Calculated properties

Crystal; System; Theory; Remark; Result
O_i in a-InGaZnO4 (quench rate 3 K/ps); at a site where it rests at charge 0 as a peroxide ion, with O bonded to Ga at 1.98 Å, In at 2.39 Å, In at 2.48 Å, and O bonded to Zn at 2.09 Å, Zn at 2.12 Å, Ga at 2.13 Å, Fermi level at the conduction band minimum, against ½O2; HISS; "a learned potential made the glass; not checked against measurements, and a related check on crystals missed; one site in one model"; energy of formation for charge state 0 0.91 eV
RhCl adsorbed on Rh(111) precovered with 6.0 Cl per nm²; 1.01 nm² cell; RPBE//rev-vdW-DF2; "the same calculation in rev-vdW-DF2 missed its lab check on clean surfaces; an adsorbed state may be short-lived"; "ΔEf (vs. Rh(s), HCl(g), H2(g)) 1.22 eV; weakening of adsorption relative to the clean surface (positive if weaker) 0.68 eV"
RuCp(CO) adsorbed on Ru(10-15); -; r2SCAN+rVV10//rev-vdW-DF2; the same calculation in rev-vdW-DF2 missed its lab check; E_f (vs. Ru(s), CH4(g), H2O(g), H2(g)) 4.76 eV
CHCHC(O)CCHC(ads) on Mo(110); -; RPBE//rev-vdW-DF2; the same calculation in rev-vdW-DF2 missed its lab check; formation energy (gas-phase references: CH4, H2O, H2) 7.18 eV
star-C4 adsorbed on Ir(111); star-C4: three bare carbon atoms around a fourth; RPBE//rev-vdW-DF2; the same calculation in rev-vdW-DF2 missed its lab check; formation energy referenced to gas-phase CH4 and H2 8.45 eV
Ta(N(CH3)2)3N adsorbed on N-terminated ε-TaN(10-11); -; r2SCAN+rVV10//rev-vdW-DF2; the same calculation in rev-vdW-DF2 missed its lab check; E_f (vs. Ta(s), CH4(g), NH3(g), H2(g)) 0.58 eV
N on O's site in amorphous In-Ga-Zn oxide (In:Ga:Zn = 3:2:1); at an O site originally bonded to Ga at 1.88 Å, Zn at 1.98 Å, In at 2.36 Å, In at 2.58 Å, Fermi level at the conduction band minimum, against ½N2 and ½O2; DFT-HSE06; "a learned potential made the glass; not checked against measurements, and a related check on crystals missed; one site in one model"; "energy of formation for charge state +1 5.26 eV; energy of formation for charge state -1 3.33 eV"
an N vacancy near the interface of Si3N4 on the polar faces of GaN; 4.0 Å into the amorphous Si3N4 from interface 2, the N face, (000-1), of GaN against Si3N4, at a site bonded to 3 Si, Fermi level at the VBM of GaN, against N2 molecules; HISS; "one site in one model; not checked against measurements"; "formation energy for a defect charge of +2 -2.48 eV; formation energy for a defect charge of +1 -0.79 eV; formation energy for a defect charge of 0 3.25 eV"
W((CH3)3CN)2 adsorbed on W(110); -; r2SCAN+rVV10//rev-vdW-DF2; the same calculation in rev-vdW-DF2 missed its lab check; E_f (vs. W(s), CH4(g), NH3(g), H2(g)) 3.75 eV
Mo(CO)2 on the Mo/Si-terminated (110) surface of tetragonal MoSi2; -; rev-vdW-DF2; this method missed its lab check; E_f (vs. Mo(s), CH4(g), H2O(g), H2(g)) 2.93 eV
cyclo[C(CC)CCHCHCH] adsorbed on Al/Ni-terminated NiAl(110); -; rev-vdW-DF2; this method missed its lab check; formation energy referenced to gas-phase CH4 and H2 9.61 eV